## bare Cu(111) slab, tricarbonyl(trimethylenemethane)ruthenium adsorbed on a full inhibitor layer of methanethiol (bound by MeSH → CH3S* + ½ H2; 6.1 per nm²), less one molecule per cell,, supercell area 1.48 nm², p_gas = 10 Pa
transition-state theory on optB88-vdW//r2SCAN+rVV10 results
remark: not checked against measurements; with estimated vibrations
log10 of the equilibrium fractional coverage by the intact molecule at 250 °C, ignoring reactions: -5.5

## SiCl4/TiN(100), clean surface, coverage 0.86 × 10¹⁴ cm⁻², molecular state
RPA@PBEsol//r2SCAN+rVV10 results
remark: not checked against measurements; at best metastable, as a reacted form is lower in r2SCAN+rVV10
binding energy to the surface (negative if bound): -1.71 eV

## gas-phase reaction NiHF → Ni + HF
transition-state theory on r2SCAN-D4//PBE0-D3(BJ) results
remark: not checked against measurements
log10(k∞/s⁻¹) at 200 °C: -5.9
log10(k∞/s⁻¹) at 300 °C: -2.5
log10(k∞/s⁻¹) at 400 °C: -0.1

## amorphous InGaZnO4 of low density (5.24 g/cm³), O atom (bonded to 3 Ga and 1 Zn; to 2 Ga and 1 Zn without the defect; 2.73 Å from the defect) at an O vacancy holding two H (charge 0; as two H on metals; the missing O was bonded to 2 In and 2 Zn; nearest metals In at 1.9 Å, In at 2.2 Å, Zn at 2.3 Å, Zn at 2.3 Å and Ga at 3.4 Å)
HSE06 on r2SCAN geometries results
remark: such values missed their lab check; a learned potential made the glass
¹⁷O quadrupole coupling C_Q (eQV_zz/h): 3.39 MHz

## complexation reaction [Ru(H2O)6]³⁺ + C2H6O7P2²⁻ = [Ru(C2H6O7P2)(H2O)4]⁺ + 2 H2O in water, ligand, in any protonation state: 1-hydroxyethane-1,1-diphosphonate
PBE0-D3(BJ)/SMD//B3LYP-D4 with 12 explicit outer waters results
remark: the same calculation in ωB97M-V/SMD missed its lab check; the method's mean absolute error on like measurements is 2.2 log units
log10 of the stability constant at 25 °C: 10.2

## diamond cubic elemental silicon, As_Si–V_Si complex, charge +1, atom: As with 3 Si at 2.41 Å, part of the defect
r2SCAN ΔSCF results
remark: such values missed their lab check; one k-point can split like atoms by about 0.3 eV
ΔE_B(As 3d) relative to As_Si (q = +1): -1.06 eV
initial-state contribution to the As 3d core-level shift relative to substitutional As on the Si site in charge state +1: -1.10 eV
final-state relaxation contribution to the As 3d BE shift (reference: As on the Si sublattice at charge +1): 0.04 eV

## metal-ferroelectric-metal stack of (001)-oriented P4mm BaTiO3 and Rh(001) electrodes at zero bias, 16 cation planes thick, ending in TiO2 below and BaO above, fcc Rh strained to fit the film, abrupt single-domain model, polarized toward the top interface, reached by spontaneous reversal from the opposite polarity, planes counted from the interface that the polarization points away from
r2SCAN+rVV10 results
remark: not checked against measurements
polar cation–anion offset (out of plane, cation plane no. 1): 0.08 angstrom
polar cation–anion offset (out of plane, cation plane no. 2): 0.14 angstrom
polar cation–anion offset (out of plane, cation plane no. 3): 0.15 angstrom
polar cation–anion offset (out of plane, cation plane no. 4): 0.14 angstrom
polar cation–anion offset (out of plane, cation plane no. 5): 0.15 angstrom
polar cation–anion offset (out of plane, cation plane no. 6): 0.14 angstrom

## aluminum at the Σ9 (114)[1-10] symmetric tilt grain boundary in bcc molybdenum, lowest-energy site, one solute atom per 0.84 nm²
DFT-r2SCAN results
closest Al-Mo separation at the solute atom: 2.58 angstrom
Bader charge of solute Al: 1.10 e
volume of the Voronoi polyhedron around the Al solute: 14.8 Å³

## amorphous In-Ga-Zn oxide (In:Ga:Zn = 3:1:2), O atom (neighbours Zn at 2.01 Å (which has 4 O), In at 2.14 Å (5 O), In at 2.21 Å (6 O), In at 2.23 Å (5 O)), defect-free, quenched sample 4
LAK ΔSCF on r2SCAN geometries results
remark: not checked against measurements; a learned potential made the glass
ΔBE(O 1s) relative to the O mean in the defect-free film: 0.28 eV

## gaseous WI, name: tungsten monoiodide
B2GP-PLYP-D3(BJ)//ωB97X-D3(BJ) results
remark: not checked against measurements; includes a large, rough spin-orbit shift; a ground state's spin is unsure; probably a little low, as the bonds to iodine come out too short
VDE of the anion: 1.66 eV

## amorphous GaZnO_x (Ga/Zn = 2/1), Ga atom (bonded to 5 O; to 4 O without the defect; 3.67 Å from the defect) at an O vacancy (charge +2; the missing O was bonded to 3 Ga; nearest metals Ga at 2.2 Å, Ga at 2.2 Å, Ga at 2.8 Å, Ga at 3.3 Å and Zn at 3.4 Å)
LAK on r2SCAN geometries results
remark: such values missed their lab check; a learned potential made the glass; includes a lasting rearrangement of the glass; the sign means little, as η is near 1
⁷¹Ga C_Q: -20.3 MHz

## Σ9 (771)/(-5-57)[1-10] asymmetric tilt grain boundary in diamond-cubic C
DFT-PBEsol results
remark: from thin grains and few k-points, so it can be tenths of an eV off; the two grains' band edges are offset, which narrows the gap; a lower structure may exist
highest occupied level relative to the bulk valence band maximum: -0.31 eV
lowest unoccupied level relative to the bulk CBM: -1.98 eV